r2SCAN+rVV10 predicts that the etch step (*O)3Ti(OH) + HCl(g) → (*O)3TiCl + H2O(g) (HCl replacing OH; Ti in place of the reacting Si atom) on (101) surface of α-cristobalite SiO2 with a single-silanol density of 4.9 nm⁻² (1.63 nm² slab model) (remark: the saddle covers only a later part of the step) has a Ti-Cl distance at the transition state (a bond that the reaction forms) of 2.26 Å, a O-H distance at the transition state (a bond that the reaction forms) of 0.97 Å, a chlorine–hydrogen separation in the transition state for the bond that breaks of 2.22 Å and a titanium–oxygen separation in the transition state for the bond that breaks of 3.18 Å.